Computed values

Se-doped GaAlAs$_{2}$ (P-4m2, 3.12% of As sites substituted, 6.8×10²⁰ cm⁻³), periodically doped ordered alloy, neutral impurities, r2SCAN cell parameters from before doping, excluding SOC / TASK on r²SCAN geometries (remark: the same calculation in HSE06 missed its lab check) / m$_{opt}$,∥c (undoped host, RBA, matched electron concentration): 0.379 m0 / m*$_{opt}$ ⊥ c (undoped host, rigid bands, same n): 0.320 m0
wz-CdSe (P6_3mc) with 2.78% Ga substitution on the Cd sublattice, 4.9×10²⁰ cm⁻³, periodic dopant array, charge state q = 0, cell fixed to the undoped r2SCAN+rVV10 lattice, no SOC / HSE06 on r²SCAN geometries (remark: this method missed its lab check) / m$_{opt}$,∥c (undoped host, RBA, matched electron concentration): 0.294 m0 / m*$_{opt}$ ⊥ c (undoped host, rigid bands, same n): 0.326 m0
4H-SiC (space group P6₃mc) in which Be replaces 2.78% of the Si atoms (1.3×10²¹ cm⁻³), dopants: neutral and periodic, site: hexagonal, neighbors: 4 C, lattice: undoped r2SCAN, site symmetry: 3m, SOC: off / LAK on r²SCAN geometries (remark: the same calculation in HSE06 missed its lab check; another form is close in energy, and other methods may prefer it) / c-axis optical mass m*$_{opt}$ (undoped host, rigid bands, same hole concentration): 1.06 m0 / conductivity effective mass perpendicular to c for the undoped host with rigid bands at the same hole concentration: 1.15 m0
Si-site P-doped Si$_{3}$Ge (P-4m2, P/(P+Si) = 0.521%, N_P = 1.9×10²⁰ cm⁻³), ordered alloy, neutral dopant array, 4 Si nearest neighbours, unrelaxed cell (undoped r2SCAN lattice), site symmetry -42m, SOC off / LAK on r²SCAN geometries (remark: the same calculation in HSE06 missed its lab check; another form is close in energy, and other methods may prefer it) / m$_{opt}$,∥c (undoped host, RBA, matched electron concentration): 0.315 m0 / m*$_{opt}$ ⊥ c (undoped host, rigid bands, same n): 0.557 m0
γ-InSe (R3m) with As on 6.25% of the Se sites (1.1×10²¹ cm⁻³), bulk layered crystal, periodic array of neutral dopants, site beside 3 In (in its layer's lower half, along z), at the undoped r2SCAN+rVV10 lattice, site symmetry 3m, no spin-orbit coupling / r²SCAN on r²SCAN+rVV10 geometries (remark: the same calculation in HSE06 missed its lab check; another form is close in energy, and other methods may prefer it) / c-axis optical mass m*$_{opt}$ (undoped host, rigid bands, same hole concentration): 0.333 m0 / conductivity effective mass perpendicular to c for the undoped host with rigid bands at the same hole concentration: 1.35 m0
Y-doped InGaZnO$_{4}$ (R3m, 11.1% of Zn sites substituted, 1.4×10²¹ cm⁻³), layered Ga/Zn ordering, periodically repeated neutral impurities, r2SCAN lattice of the pure host crystal, spin-orbit coupling not included / LAK on r²SCAN geometries (remark: the same calculation in HSE06 missed its lab check) / m$_{opt}$,∥c (undoped host, RBA, matched electron concentration): 0.518 m0 / m*$_{opt}$ ⊥ c (undoped host, rigid bands, same n): 0.444 m0
InAlP2 (P-4m2) with Mg on 12.5% of the Al sites (1.4×10²¹ cm⁻³), ordered alloy, periodic array of neutral dopants, at the undoped r2SCAN lattice, no spin-orbit coupling / HSE06 on r²SCAN geometries (remark: this method missed its lab check) / c-axis optical mass m*$_{opt}$ (undoped host, rigid bands, same hole concentration): 0.690 m0 / conductivity effective mass perpendicular to c for the undoped host with rigid bands at the same hole concentration: 0.656 m0
Si3Ge (P-4m2) with Te on 0.521% of the Si sites (1.9×10²⁰ cm⁻³), ordered alloy, periodic array of neutral dopants, site beside 2 Si and 2 Ge, at the undoped r2SCAN lattice, site symmetry mm2, no spin-orbit coupling / LAK on r²SCAN geometries (remark: the same calculation in HSE06 missed its lab check; another form is close in energy, and other methods may prefer it) / m$_{opt}$,∥c (undoped host, RBA, matched electron concentration): 0.315 m0 / m*$_{opt}$ ⊥ c (undoped host, rigid bands, same n): 0.557 m0
heavily zinc-doped GaAlAs$_{2}$ (P-4m2) with 12.5% gallium-site substitution (1.4×10²¹ cm⁻³), periodically doped ordered alloy, neutral impurities, r2SCAN cell parameters from before doping, excluding SOC / HSE06 on r²SCAN geometries (remark: this method missed its lab check) / c-axis optical mass m*$_{opt}$ (undoped host, rigid bands, same hole concentration): 0.493 m0 / conductivity effective mass perpendicular to c for the undoped host with rigid bands at the same hole concentration: 0.495 m0
InN (P63mc) with O on 6.25% of the N sites (2.0×10²¹ cm⁻³), periodic array of neutral dopants, at the undoped r2SCAN lattice, no spin-orbit coupling / TASK on r²SCAN geometries (remark: the same calculation in HSE06 missed its lab check) / m$_{opt}$,∥c (undoped host, RBA, matched electron concentration): 0.498 m0 / m*$_{opt}$ ⊥ c (undoped host, rigid bands, same n): 0.539 m0
Zn-doped GaAlAs$_{2}$ (P-4m2, 3.12% of Ga sites substituted, 3.4×10²⁰ cm⁻³), periodically doped ordered alloy, neutral impurities, r2SCAN cell parameters from before doping, excluding SOC / TASK on r²SCAN geometries (remark: the same calculation in HSE06 missed its lab check) / c-axis optical mass m*$_{opt}$ (undoped host, rigid bands, same hole concentration): 0.460 m0 / conductivity effective mass perpendicular to c for the undoped host with rigid bands at the same hole concentration: 0.466 m0
InAlP2 (P-4m2) with Sn on 12.5% of the In sites (1.4×10²¹ cm⁻³), ordered alloy, periodic array of neutral dopants, at the undoped r2SCAN lattice, no spin-orbit coupling / HSE06 on r²SCAN geometries (remark: this method missed its lab check) / m$_{opt}$,∥c (undoped host, RBA, matched electron concentration): 0.365 m0 / m*$_{opt}$ ⊥ c (undoped host, rigid bands, same n): 0.487 m0